Simulation summary

orthorhombic TmMo2Fe10 [Immm]; DFT-PBE (remark: 4f levels left out); calculated band gap on the k-point mesh, which may exceed the true gap (0 if below 0.1 eV) 0.00 eV
orthorhombic KV2F7 [Cmmm]; DFT-r2SCAN; calculated band gap on the k-point mesh, which may exceed the true gap (0 if below 0.1 eV) 1.50 eV